Calculated properties

Compound, System, Method, Remark, Result
In0.5Ga0.5As(110) + 12.3 Cl/nm² (adsorbed on the bare surface), lateral cell area of 1.46 nm², HSE06//r2SCAN+rVV10, "a rebuilt layer, which a real surface needn't reach; r2SCAN+rVV10 missed its lab check on level shifts; the alloy is an ordered stand-in", "ΔV_vac relative to the unmodified surface, referenced to the bulk-like potential in the slab interior 1.62 eV"
H interstitial in amorphous In-Si-O (In:Si = 14:1), "charge -1, hydroxyl O bonded to In at 2.13, 2.23 and 2.48 Å, next O at 1.91 Å from H", r2SCAN, a learned potential made the glass; this method's wavenumbers just missed their lab check, harmonic O-H stretching frequency 3405 1/cm; O-H bond length 0.981 angstrom; Bader atomic charge of H 0.59 e